DFT results

Formula	Symmetry	Method	Energy of formation [eV per atom]
CaAg8Al4	I4/mmm	r2SCAN	-0.18
SrMoO2N	P4/mmm	r2SCAN	-2.05
In1 K1 P1	C2/m, no. 12	r2SCAN+rVV10	-0.52
As2 Fr2 O8 Th1	I41/amd, no. 141	r2SCAN	-2.26
MgCoIO6	P312	r2SCAN	-1.24
Ca1 Co1 Fe7 O24 Sr7	R3m, no. 160	r2SCAN+U	-2.19
Fe1 Nb4 Se8	P63/mmc, no. 194	r2SCAN	-0.96
HfNi7As2	I4/mmm	r2SCAN	-0.32
I8 Na2 Pa1	C2/m, no. 12	r2SCAN+rVV10	-1.02
ZrCoZn2	Cmcm	r2SCAN	-0.18
Ag3 In1 Sn4 Sr2	P-4m2, no. 115	r2SCAN	-0.40
Br5 I2 Ta1	I4mm, no. 107	r2SCAN+rVV10	-0.67
Au1 S1 Te2 Y4	P2/m, no. 10	r2SCAN+rVV10	-1.58
MgVI6	R-3m	r2SCAN+U+rVV10	-0.54
Mg1 Rh2 Ta1	P4/mmm, no. 123	r2SCAN	-0.60
Gd1 Rb1 Se4	P4/nbm, no. 125	r2SCAN+rVV10	-1.36
Ba2 Rb1 S5 U1	Immm, no. 71	r2SCAN+rVV10	-2.00
Ba2LaIn3	Cmmm	r2SCAN	-0.55
Ge3 Pd5 Y2	Cmc21, no. 36	r2SCAN	-0.80
K4 Np1 O12 Pu3	C2/m, no. 12	r2SCAN	-2.86
TiNbSi	Pnma	r2SCAN	-0.64
Fr2HF	I41/amd	r2SCAN+rVV10	-1.52
Ga16 Ir7 Ti6	Fm-3m, no. 225	r2SCAN	-0.55
NiMn3Cm4O12	P-1	r2SCAN+U	-2.79
B4 Mn1 V1	P6/mmm, no. 191	r2SCAN	-0.55
Mg3 Pd5	Cmmm, no. 65	r2SCAN	-0.63
As3 Cs1 O12 Sn2	R-3c, no. 167	r2SCAN	-1.60
Na1 Pt2 Se3	P63mc, no. 186	r2SCAN	-0.68
Cl3 Na1 Tl1	R3, no. 146	r2SCAN+rVV10	-1.47
Br9 Cr2 Na1 Rb3	P-3m1, no. 164	r2SCAN+U+rVV10	-1.49
In1 Ir2 Sr2	C2/c, no. 15	r2SCAN	-0.44
Ni1 Pt4 Sb3 Sr2	P-4m2, no. 115	r2SCAN	-0.74